Simulation summary

The (010) facet of monoclinic Ga4N3As in Cm (slab thickness = 8.4 Å) was studied in HSE06, where its E_vac − E_CBM equals 3.93 eV.